Relaxed structures from a DFT study of C2H2 adsorbed on Si-terminated Mo3Si(110) precovered with 17.7 Si per nm²

They can include metastable forms and reference structures, such as a clean host or a free molecule. Learned potentials proposed many of the starting structures, and made any amorphous part.

A slab (C2H2Mo48Si48), relaxed in rev-vdW-DF2 with the first 32 atoms held:
100
Lattice="11.9807 0 0 -3.9936 11.2955 0 0 0 25" pbc="T T F"
Si 5.99 0 6
Si 9.984 1.412 6
Si 1.997 2.824 6
Si 5.99 4.236 6
Si -1.997 5.648 6
Si 1.997 7.06 6
Si 5.99 8.472 6
Si -1.997 9.884 6
Mo 0.499 0.706 6.865
Mo 3.494 0.706 6.865
Mo -0.499 3.53 6.865
Mo 8.486 3.53 6.865
Mo 4.493 6.354 6.865
Mo 7.488 6.354 6.865
Mo 0.499 9.178 6.865
Mo 3.494 9.178 6.865
Mo 7.987 0.706 7.729
Mo 5.99 2.118 7.729
Mo 3.994 3.53 7.729
Mo 1.997 4.942 7.729
Mo 0 6.354 7.729
Mo -1.997 7.766 7.729
Mo 7.987 9.178 7.729
Mo 5.99 10.589 7.729
Mo 1.498 2.118 8.594
Mo 10.483 2.118 8.594
Mo 6.489 4.942 8.594
Mo 9.485 4.942 8.594
Mo 2.496 7.766 8.594
Mo 5.491 7.766 8.594
Mo -1.498 10.589 8.594
Mo 1.498 10.589 8.594
Si -0.013 4.221 9.448
Si 3.991 9.856 9.444
Si 0.012 0.018 9.469
Si 3.97 1.396 9.461
Si 8.002 2.846 9.466
Si 4.011 5.657 9.458
Si 7.971 7.04 9.478
Si 0.004 8.49 9.457
Mo 9.467 0.656 10.291
Mo 6.526 0.751 10.279
Mo 5.464 3.478 10.279
Mo 2.527 3.573 10.297
Mo 1.458 6.287 10.269
Mo -1.472 6.422 10.302
Mo -2.563 9.13 10.299
Mo 6.541 9.223 10.294
Mo 1.967 0.693 11.217
Mo 0.001 2.14 11.185
Mo 10.004 3.563 11.18
Mo 7.998 4.951 11.222
Mo 6.003 6.346 11.233
Mo 3.984 7.728 11.184
Mo 1.993 9.182 11.162
Mo 0.002 10.603 11.179
Mo -0.438 7.83 12.132
Mo 4.436 10.465 12.093
Mo 4.417 2.051 12.159
Mo 7.583 2.15 12.172
Mo 0.477 4.862 12.191
Mo 3.54 5.008 12.165
Mo 8.416 7.735 12.265
Mo 7.523 10.685 12.295
Si 1.881 6.993 12.603
Si -1.982 9.755 12.642
Si 6.076 0.117 12.711
Si 9.923 1.296 12.719
Si 2.027 2.911 12.735
Si 5.912 4.094 12.713
Si -1.899 5.764 12.684
Si 6.057 8.556 12.662
Si 3.299 8.844 13.53
Si 0.734 9.624 13.488
Si 3.245 0.459 13.584
Si -0.905 3.19 13.607
Si 7.295 5.836 13.628
Si 4.816 6.556 13.631
Si 0.575 1.161 13.662
Si 8.69 3.771 13.681
Si 8.047 0.565 14.327
Si 5.979 2.124 14.354
Si 3.875 3.53 14.391
Si 2.188 5.334 14.353
Si 5.931 10.445 14.363
Si -3.422 9.737 14.495
Si -1.579 6.44 14.901
Si 8.117 7.501 15.117
Si 0.146 4.54 15.175
Si 2.22 7.577 15.247
Si -0.112 8.24 15.155
Si 5.746 8.163 15.211
Si 1.757 2.51 15.335
Si 6.014 4.361 15.346
Si 1.934 11.163 15.293
Si -1.273 10.47 15.558
C 4.648 8.031 16.742
C 3.319 7.787 16.765
H 2.818 7.702 17.74
H 5.177 8.155 17.698

A slab (C2H2Mo48Si48), relaxed in rev-vdW-DF2 with the first 32 atoms held:
100
Lattice="11.9807 0 0 -3.9936 11.2955 0 0 0 25" pbc="T T F"
Si 5.99 0 6
Si 9.984 1.412 6
Si 1.997 2.824 6
Si 5.99 4.236 6
Si -1.997 5.648 6
Si 1.997 7.06 6
Si 5.99 8.472 6
Si -1.997 9.884 6
Mo 0.499 0.706 6.865
Mo 3.494 0.706 6.865
Mo -0.499 3.53 6.865
Mo 8.486 3.53 6.865
Mo 4.493 6.354 6.865
Mo 7.488 6.354 6.865
Mo 0.499 9.178 6.865
Mo 3.494 9.178 6.865
Mo 7.987 0.706 7.729
Mo 5.99 2.118 7.729
Mo 3.994 3.53 7.729
Mo 1.997 4.942 7.729
Mo 0 6.354 7.729
Mo -1.997 7.766 7.729
Mo 7.987 9.178 7.729
Mo 5.99 10.589 7.729
Mo 1.498 2.118 8.594
Mo 10.483 2.118 8.594
Mo 6.489 4.942 8.594
Mo 9.485 4.942 8.594
Mo 2.496 7.766 8.594
Mo 5.491 7.766 8.594
Mo -1.498 10.589 8.594
Mo 1.498 10.589 8.594
Si -0.001 4.228 9.431
Si 0.005 0.01 9.457
Si 3.985 1.395 9.468
Si 7.982 2.836 9.455
Si 4.01 5.651 9.465
Si 7.971 7.037 9.458
Si 0.014 8.485 9.463
Si 3.97 9.853 9.473
Mo 9.428 0.665 10.291
Mo 6.537 0.767 10.305
Mo 5.474 3.461 10.308
Mo 2.551 3.569 10.305
Mo 1.488 6.313 10.299
Mo -1.468 6.413 10.293
Mo -2.54 9.135 10.276
Mo 6.521 9.214 10.287
Mo -0.021 2.122 11.147
Mo 9.961 3.522 11.108
Mo 1.972 0.696 11.203
Mo 7.982 4.927 11.174
Mo 5.995 6.329 11.197
Mo 3.979 7.7 11.226
Mo 1.986 9.127 11.207
Mo -0.002 10.592 11.174
Mo 0.413 4.827 12.046
Mo 4.44 10.466 12.116
Mo 4.405 2.003 12.188
Mo 3.554 4.992 12.242
Mo 8.427 7.733 12.152
Mo -0.445 7.781 12.175
Mo 7.531 10.705 12.194
Mo 7.549 2.175 12.384
Si 6.117 0.076 12.697
Si 9.931 1.309 12.696
Si 1.992 2.944 12.688
Si 5.88 4.116 12.713
Si -1.982 5.743 12.656
Si 6.088 8.575 12.715
Si -2 9.728 12.664
Si 1.828 6.854 12.818
Si 0.71 9.602 13.434
Si 3.236 0.363 13.587
Si 0.662 1.07 13.608
Si -0.69 3.165 13.57
Si 7.192 6.006 13.556
Si 4.821 6.707 13.621
Si 3.312 8.791 13.568
Si 9.023 3.729 13.663
Si 5.943 10.468 14.334
Si 8.067 0.582 14.392
Si 8.321 9.597 14.396
Si 5.6 2.059 14.473
Si 3.575 3.311 14.494
Si 0.593 4.824 14.703
Si 2.812 5.636 14.757
Si -1.27 6.342 14.808
Si 7.054 3.964 14.978
Si 8.291 7.365 15.12
Si -0.322 8.421 15.157
Si 1.969 11.091 15.235
Si 5.845 8.204 15.297
Si 1.37 2.535 15.427
Si -1.652 10.475 15.484
Si 2.013 8.713 15.593
C 3.284 6.354 16.437
C 2.912 7.602 16.811
H 3.823 5.711 17.146
H 3.141 7.967 17.82

A slab (C2H2Mo48Si48), relaxed in rev-vdW-DF2 with the first 32 atoms held:
100
Lattice="11.9807 0 0 -3.9936 11.2955 0 0 0 25" pbc="T T F"
Si 5.99 0 6
Si 9.984 1.412 6
Si 1.997 2.824 6
Si 5.99 4.236 6
Si -1.997 5.648 6
Si 1.997 7.06 6
Si 5.99 8.472 6
Si -1.997 9.884 6
Mo 0.499 0.706 6.865
Mo 3.494 0.706 6.865
Mo -0.499 3.53 6.865
Mo 8.486 3.53 6.865
Mo 4.493 6.354 6.865
Mo 7.488 6.354 6.865
Mo 0.499 9.178 6.865
Mo 3.494 9.178 6.865
Mo 7.987 0.706 7.729
Mo 5.99 2.118 7.729
Mo 3.994 3.53 7.729
Mo 1.997 4.942 7.729
Mo 0 6.354 7.729
Mo -1.997 7.766 7.729
Mo 7.987 9.178 7.729
Mo 5.99 10.589 7.729
Mo 1.498 2.118 8.594
Mo 10.483 2.118 8.594
Mo 6.489 4.942 8.594
Mo 9.485 4.942 8.594
Mo 2.496 7.766 8.594
Mo 5.491 7.766 8.594
Mo -1.498 10.589 8.594
Mo 1.498 10.589 8.594
Si 0.007 8.482 9.432
Si 3.992 9.858 9.443
Si 0.005 0.016 9.468
Si 3.975 1.401 9.45
Si 8.005 2.848 9.479
Si -0.004 4.224 9.462
Si 4.008 5.654 9.461
Si 7.967 7.039 9.478
Mo 6.537 0.749 10.283
Mo 9.46 0.658 10.296
Mo 5.468 3.477 10.281
Mo 2.536 3.576 10.3
Mo 1.463 6.292 10.291
Mo -1.487 6.386 10.303
Mo -2.553 9.133 10.278
Mo 6.517 9.213 10.309
Mo 2.005 9.182 11.139
Mo 0.01 10.611 11.147
Mo 1.974 0.698 11.204
Mo 0.004 2.149 11.189
Mo 10.008 3.579 11.201
Mo 8.021 4.955 11.242
Mo 5.993 6.34 11.226
Mo 3.981 7.723 11.188
Mo -0.44 7.861 12.018
Mo 4.434 2.031 12.142
Mo 4.431 10.439 12.111
Mo 7.583 2.136 12.195
Mo 0.467 4.895 12.187
Mo 3.53 5.022 12.191
Mo 8.429 7.73 12.178
Mo 7.528 10.682 12.215
Si -1.984 9.755 12.65
Si 6.075 0.086 12.709
Si 9.929 1.282 12.726
Si 2.036 2.93 12.738
Si 5.911 4.087 12.709
Si 1.842 7.044 12.68
Si 6.067 8.522 12.747
Si -1.812 5.905 12.902
Si 0.719 9.592 13.485
Si 3.237 0.451 13.57
Si 0.561 1.16 13.601
Si -0.948 3.23 13.591
Si 7.268 5.87 13.573
Si 4.819 6.58 13.648
Si 3.275 8.84 13.584
Si 8.675 3.798 13.691
Si 8.057 0.57 14.341
Si 5.973 2.108 14.364
Si 3.908 3.51 14.366
Si 5.923 10.418 14.351
Si 2.355 5.524 14.45
Si 8.468 9.838 14.473
Si -0.327 7.921 14.724
Si 7.965 7.613 14.979
Si 0.533 4.24 15.104
Si 1.927 2.308 15.28
Si 6.055 4.371 15.32
Si -2.05 6.391 15.282
Si 1.925 11.134 15.295
Si 2.063 7.774 15.42
Si 5.591 8.156 15.358
Si -1.199 10.217 15.391
C -0.438 4.621 16.669
C -1.557 5.372 16.758
H -0.094 4.053 17.547
H 9.861 5.422 17.699
